Calculated properties

Within r²SCAN, niobium tin carbide MAX phase is found to have an ω_log (r2SCAN) of 22.7 meV, an intrinsic London penetration depth calculated with r²SCAN of 43 nm, a clean-limit coherence length (r2SCAN) of 566 nm, a spread of SC gap Δ(k) over the FS, r2SCAN of 55 % and an electron–phonon coupling constant times mean square phonon energy in r2SCAN of 534 meV².
Within r²SCAN, Ca3Ni7B2 in R-3m is found to have an ω_log (r2SCAN) of 23.5 meV and an electron–phonon coupling constant times mean square phonon energy in r2SCAN of 141 meV².